β-Si3N4(0001) with 6.0 NH2 and 6.0 NH per nm², etch step (*N)2(*NH)Si(CH3) + HF(g) → (*N)2(*NH)SiF + CH4(g) (HF replacing CH3), 1.50 nm² cell by transition-state theory on RPBE//r²SCAN+rVV10 (remark: r2SCAN+rVV10 missed its lab check on barriers; a higher saddle may lie on the way) → log base 10 of the number of barrier crossings per second per open site from the gas at 250 °C and 1 Torr -12.9, log base 10 of the number of barrier crossings per second per open site from the gas at 600 °C and 1 Torr -6.4, log10(k/s⁻¹) for barrier crossing from the adsorbed state at 25 °C -22.9, log10(k/s⁻¹) for barrier crossing from the adsorbed state at 250 °C -7.3, log10(k/s⁻¹) for barrier crossing from the adsorbed state at 600 °C 1.0
MoSi<sub>2</sub> in I4/mmm, tetragonal, off-stoichiometric, +0.2 at.% Mo by PBEsol + transition-state theory with r²SCAN vibrations (remark: the same calculation in r2SCAN missed its lab check on diffusion in compounds; a lower path may exist; may not be converged with the cell's size) → Arrhenius activation energy of the c-axis mass-transport diffusion coefficient of Mo (not the tracer coefficient) at 300 °C 2.96 eV, log10 D_Mo (cm²/s) at 100 °C, ∥ c, net transport, not tracer -43.8, log10 D_Mo (cm²/s) at 300 °C, ∥ c, net transport, not tracer -29.8, log10 D_Mo (cm²/s) at 400 °C, ∥ c, net transport, not tracer -25.9
Ti_5 on single-layer MoTe<sub>2</sub>, lowest-energy isomer identified, without surface reaction by rev-vdW-DF2 (remark: the same calculation in r2SCAN+rVV10 missed its lab check; rests on an intact structure that is metastable against reacting with the surface) → energy required to detach a single atom from the cluster onto the bare surface as an isolated adatom 2.35 eV
a-InGaZnO<sub>4</sub> (low density, 5.53 g/cc), Ga atom (neighbours O at 1.80, 1.82 and 1.86 Å; H at 1.69 Å; nearest metal Ga at 3.15 Å; 1.69 Å from the defect) at an O vacancy with one H 3.2 Å away (charge -1; as H on metal; the missing O was bonded to 3 In and 1 Ga; the metals nearest to the vacant site are Zn at 1.4 Å, In at 1.8 Å, In at 2.3 Å, Ga at 3.0 Å and Ga at 3.5 Å) by r²SCAN (remark: not checked against measurements; a learned potential made the glass; metals trap two of the electrons, and in HSE06 such forms are almost never as stable as charge +1; includes a lasting rearrangement of the glass; without the cell's charged background, about 0.2 eV higher per unit of positive charge; with the core hole its sign may differ) → Ga 1s binding energy shift without final-state effects, relative to the Ga average in the defect-free film 0.26 eV, initial-state gallium 1s core-electron binding energy minus that of the same atom without the defect 0.52 eV
4H-SiC, substitutional Nb on the Si site, 4H polytype, charge -1, spin 1, on the quasi-cubic site of Si, about C3v symmetry, nucleus: Nb with 5 C at 2.08 to 2.78 Å, part of the defect and with the most spin by HSE06 → atomic spin population (Voronoi partitioning) 1.293 electrons, spin-up minus spin-down s occupation in the atom's PAW sphere 0.011 electrons, p contribution to the site's PAW-sphere spin magnetisation 0.006 electrons, d-orbital spin population in the atom's PAW sphere 1.177 electrons
GaAs, pair made of substitutional Mg on the Ga site and the H interstitial, ground-state structure at each charge state q by DD-r²SCAN (remark: the pair may not be bound) → relaxation volume for q = -2, E<sub>F</sub> at the VBM 10.4 Å^3, relaxation volume ΔV<sub>rel</sub> of the -2 charge state, Fermi energy at the conduction band edge -25.9 Å^3, biaxial strain coefficient of the defect formation energy ((001) plane, tensile positive), lowest value over all orientations, charge state -2, Fermi energy at the valence-band edge -62 meV/%, maximum dE_f/dε over defect orientations for biaxial tensile strain in the (001) plane, q = -2, E<sub>F</sub> at the VBM -43 meV/%, dE_f/dε for uniaxial stress ∥ [110] (ε > 0 in tension, q = -2, E<sub>F</sub> = E<sub>VBM</sub>, min. over orientations) -41 meV/%, max. dE_f/dε over orientations (uniaxial stress ∥ [110], tensile ε > 0, q = -2, E<sub>F</sub> = E<sub>VBM</sub>) -2 meV/%
C in Fd-3m, cubic, substitutional Os atom, charge +1, spin 1/2, about D2d symmetry, nucleus: C with 4 C at 1.54 to 1.56 Å, 2.97 Å from the atom with the most spin, mean of 4 alike by HSE06 → ¹³C Fermi contact term a -1.07 MHz, ¹³C anisotropic hyperfine parameter b (A∥ = a + 2b) 0.73 MHz, atomic spin population (Voronoi partitioning) 0.001 electrons, p contribution to the site's PAW-sphere spin magnetisation -0.001 electrons
low quartz (SiO<sub>2</sub>), pair made of substitutional Hf on the Si site and substitutional Zr on the Si site, charge -1, spin 1/2, about C1 symmetry, nucleus: O with 1 Si at 1.59 Å and 1 Hf at 1.95 Å, 4.65 Å from the atom with the most spin by HSE06 (remark: a lower, rearranged state exists) → ¹⁷O A<sub>iso</sub> -20.3 MHz, ¹⁷O dipolar hyperfine coupling T (A∥ = a<sub>iso</sub> + 2T) -2.81 MHz, quadrupolar coupling constant χ of oxygen-17 -2.82 MHz, EFG asymmetry (V<sub>xx</sub> − V<sub>yy</sub>)/V<sub>zz</sub> 0.18, atomic spin population (Voronoi partitioning) 0.018 electrons, spin-up minus spin-down s occupation in the atom's PAW sphere 0.002 electrons